Calculated properties

* Hg3ZnCu2B2Se8 (C2): GGA-PBEsol energy of mixing from CuHg2BSe4 and CuZn2BSe4 in the I-4 structure -1.415 meV/atom